Calculated properties

Compound & Case & Functional & Remark & Result \\
\hline
isolated slab with 6 metal-atom layers built from bulk P21/c Hf₀.₅Zr₀.₅O₂ in the (111) orientation & planes alternating Hf and Zr, unpassivated, 2 La substituting Hf plus 1 O vacancy per 49 Å² surface cell, dopants mid-film & r2SCAN on r2SCAN+rVV10 geometries & not checked against measurements & energy to incorporate lanthanum from hexagonal La₂O₃ while expelling monoclinic HfO₂ 0.810 eV per La; magnitude of the doping-induced change in the vacuum-level step 0.52 eV \\
a free-standing (001) film of 6 cation layers cut from polar orthorhombic (Pca21) ZrO2 & polar axis c, 1×2 cell, with 2 × (OH⁻ added on the positive face and H⁺ added on the negative face), doped with 2 La for Zr and 1 O vacancy per 53 Å² cell, dopants in the outermost cation layer at the polarization's negative face & one-shot HSE06 on r2SCAN+rVV10 orbitals and geometries & not checked against measurements & energy to incorporate lanthanum from hexagonal La₂O₃ while expelling monoclinic ZrO₂ -0.788 eV per La \\
free-standing rutile (P42/mnm) TiO₂(110) slab with 6 cation layers & p(2×1), clean surfaces, 2 La on Ti sites plus 1 O vacancy per 38 Å², dopants one cation layer below the surface & PBEsol on r2SCAN+rVV10 geometries & not checked against measurements & solution energy (taking up hexagonal La2O3 and giving off rutile TiO2) 0.361 eV per La; change in vacuum-level discontinuity on dopant incorporation (surface near the dopants minus remote surface) 0.06 eV \\